First-principles data

## amorphous oxide of In and Ga in the atomic ratio 1:2, In atom (with a share of the trapped electrons; neighbours O at 2.09, 2.14 and 2.22 Å; nearest metal In at 2.83 Å; 1.82 Å from the defect) at an O vacancy holding one H (charge -1; as H on metal; the missing O was bonded to 2 In and 2 Ga; nearest metals In at 1.8 Å, Ga at 2.0 Å, In at 2.1 Å, Ga at 2.5 Å and Ga at 3.7 Å)
HSE06 on r2SCAN geometries results
remark: such values missed their lab check, which had only other elements; a learned potential made the glass; metals trap two of the electrons, and in HSE06 such forms are almost never as stable as charge +1
¹¹⁵In quadrupole coupling C_Q (eQV_zz/h): -324 MHz
EFG asymmetry parameter η: 0.85

## amorphous In-Ga-Zn-O (In:Ga:Zn = 2:3:1), In atom (bonded to 5 O; 3.65 Å from the defect) at an O vacancy (charge +2; the missing O was bonded to 2 In and 2 Ga; nearest metals Ga at 2.1 Å, In at 2.3 Å, Ga at 2.4 Å, In at 2.7 Å and Ga at 3.3 Å)
HSE06 on r2SCAN geometries results
remark: such values missed their lab check, which had only other elements; a learned potential made the glass
¹¹⁵In quadrupole coupling C_Q (eQV_zz/h): 276 MHz

## amorphous oxide of In and Zn in the atomic ratio 2:1, In atom (with a share of the trapped electrons; neighbours O at 2.12, 2.19, 2.19, 2.32 and 2.34 Å; nearest metal In at 2.87 Å; 2.07 Å from the defect) at an O vacancy holding one H (charge -1; as H on metal; the missing O was bonded to 3 In; nearest metals In at 1.8 Å, In at 2.1 Å, In at 2.7 Å, In at 3.5 Å and In at 3.6 Å)
HSE06 on r2SCAN geometries results
remark: such values missed their lab check, which had only other elements; a learned potential made the glass; it may ionize in a larger cell; metals trap two of the electrons, and in HSE06 such forms are almost never as stable as charge +1
¹¹⁵In quadrupole coupling C_Q (eQV_zz/h): 176 MHz
EFG asymmetry parameter η: 0.71

## amorphous In-Zn oxide (In:Zn = 1:1), In atom (bonded to 5 O; to 6 O without the defect; 3.52 Å from the defect) at interstitial H (charge -1; as a hydroxyl; nearest metals Zn at 2.5 Å, In at 2.6 Å, In at 2.8 Å, Zn at 2.8 Å and In at 3.5 Å)
r²SCAN results
remark: such values missed their lab check, which had only other elements; a learned potential made the glass; it may ionize in a larger cell; metals trap two of the electrons, and in HSE06 such forms are almost never as stable as charge +1; includes a lasting rearrangement of the glass
¹¹⁵In quadrupole coupling C_Q (eQV_zz/h): -200 MHz
EFG asymmetry parameter η: 0.55

## amorphous In-Ga-Zn-O (In:Ga:Zn = 3:1:1), In atom (bonded to 5 O; 2.36 Å from the defect) at an O vacancy holding two H (charge +2; as one H on metal and a hydroxyl; the missing O was bonded to 3 In and 1 Zn; nearest metals In at 2.1 Å, In at 2.2 Å, Zn at 2.7 Å, In at 2.7 Å and Zn at 2.9 Å)
HSE06 on r2SCAN geometries results
remark: such values missed their lab check, which had only other elements; a learned potential made the glass
¹¹⁵In quadrupole coupling C_Q (eQV_zz/h): -293 MHz

## amorphous oxide of In and Ga in the atomic ratio 1:5, In atom (bonded to 5 O; 3.42 Å from the defect) at interstitial H (charge -1; as a hydroxyl; nearest metals Ga at 2.2 Å, In at 2.6 Å, Ga at 2.8 Å, Ga at 2.8 Å and Ga at 3.1 Å)
r²SCAN results
remark: such values missed their lab check, which had only other elements; a learned potential made the glass; metals trap two of the electrons, and in HSE06 such forms are almost never as stable as charge +1; includes a lasting rearrangement of the glass
¹¹⁵In quadrupole coupling C_Q (eQV_zz/h): -298 MHz
EFG asymmetry parameter η: 0.84

## InGaZnO4 in the amorphous phase, In atom (bonded to 5 O; to 6 O without the defect; 3.03 Å from the defect) at an O vacancy with one H 3.5 Å away (charge -1; as H on metal; the missing O was bonded to 3 In and 1 Zn; the metals nearest to the vacant site are Zn at 1.5 Å, Zn at 1.7 Å, Zn at 1.8 Å, Zn at 2.4 Å and Zn at 3.2 Å)
LAK on r2SCAN geometries results
remark: such values missed their lab check, which had only other elements; a learned potential made the glass; metals trap two of the electrons, and in HSE06 such forms are almost never as stable as charge +1; includes a lasting rearrangement of the glass
¹¹⁵In quadrupole coupling C_Q (eQV_zz/h): -249 MHz

## amorphous oxide of In and Zn in the atomic ratio 5:1, In atom (bonded to 6 O; 3.39 Å from the defect) at interstitial H (charge -1; as H on metal; nearest metals In at 1.9 Å, In at 2.0 Å, In at 2.9 Å, In at 3.1 Å and In at 3.3 Å)
HSE06 on r2SCAN geometries results
remark: such values missed their lab check, which had only other elements; a learned potential made the glass; usually not the lowest form at this charge; includes a lasting rearrangement of the glass
¹¹⁵In quadrupole coupling C_Q (eQV_zz/h): -154 MHz